{"formula": "Cu", "sg": "Fm-3m", "case": "pair of substitutional manganese (replacing copper) and interstitial carbon atoms, cell with 108 lattice sites, defect–defect distance 3.08 Å, 3 bridging host atoms, C 6-fold coordinated to Cu", "xc": "DFT-r2SCAN", "change in the relaxation volume on pairing [Å³]": -0.1, "largest displacement of a host atom [Å]": 0.15, "Bader charge of Mn [e]": 0.74, "shortest Mn-Cu distance [Å]": 2.55, "displacement of Mn off the lattice site [Å]": 0.02, "Bader charge of C [e]": -0.94}
{"formula": "Al", "sg": "Fm-3m", "case": "F_Al–H_i pair (with F off-center), supercell of 108 sites, pair distance 2.66 Å, 1 shared host neighbour, F with 3 and H with 4 neighbouring Al", "xc": "DFT-r2SCAN", "change in the relaxation volume on pairing [Å³]": 1.2, "largest displacement of a host atom [Å]": 0.32, "Bader charge of F [e]": -1.04, "shortest F-Al distance [Å]": 1.90, "displacement of F off the lattice site [Å]": 1.65, "Bader charge of H [e]": -1.13}
{"formula": "Ir", "sg": "Fm-3m", "case": "C-N pair (interstitial C and interstitial N), 108-site supercell, 2.16 Å apart, sharing 3 host neighbours, C beside 6 Ir, N beside 4 Ir", "xc": "DFT-r2SCAN", "change in the relaxation volume on pairing [Å³]": 0.3, "largest displacement of a host atom [Å]": 0.38, "Bader charge of C [e]": -0.54, "shortest C-Ir distance [Å]": 1.95, "Bader charge of N [e]": -0.82, "shortest N-Ir distance [Å]": 1.84}